Formula  Symmetry  Theory  Remark  Formation energy from the elements [eV atom⁻¹]  lab value
PbSn4HgSe6  P2/m  DFT (LDA)  doubtful: it includes the strain energy of another functional's geometry  -0.37  -
hafnium tin vanadium sulfide (HfSnVS$_6$)  P312  PET-OMat-S (machine-learned potential)  doubtful: it includes the strain energy of another functional's geometry  -0.84  -
C$_6$H$_{12}$N$_2$Te$_4$Sn  C2/c  optB88-vdW  doubtful: it includes the strain energy of another functional's geometry  0.03  -
Pt5CuP  P4/mmm  SCAN  doubtful: it includes the strain energy of another functional's geometry  -0.31  -
LiVPO5  Aem2  revTPSS  doubtful: it includes the strain energy of another functional's geometry  -2.28  -
D022-TiNi$_3$  -  DFT-PBEsol  -  -0.45  TiNi3 (DO24, P63/mmc): formation enthalpy = -140 kJ/mol
YSCl  Pmmn  rev-vdW-DF2  -  -2.38  -
VGaGe  P3112  MS1  doubtful: it includes the strain energy of another functional's geometry  -0.21  -
intermetallic Y$_2$ZnIn  P4/mmm  BEEF-vdW  -  -0.44  -
Ge4STe3  R3m  hybrid DFT (HSE06)  -  -0.06  -
PtNi3Ge4  Pm  DFT-PBEsol  -  -0.41  -
lithium lutetium chloride (LiLuCl$_4$)  I4$_1$/a  PET-MAD-S 1.6 (machine-learned potential)  -  -2.36  -